Computed values

hydroxylated monoclinic HfO2(001), with 7.6 bridging OH per nm², surface Hf atom (bonded to 5 O, and to F of the adsorbate; 1.2 Å below the adsorbate-free surface's top heavy atom) beside reacted XeF2 (split into Xe (with no bond to the surface) and 2 × F (on Hf)), coverage 0.95 per nm² / r²SCAN ΔSCF on r²SCAN+rVV10 geometries (remark: its lab check passed, but had no case like this; other products may be lower; less sure for a transition metal in a compound) / Hf 4f7/2 relative binding energy (substrate line set to zero) 0.47 eV / initial-state component of the Hf 4f7/2 binding energy shift with respect to the substrate line 0.15 eV / Hf 4f7/2 XPS shift due to final-state effects, measured from the substrate's own peak 0.32 eV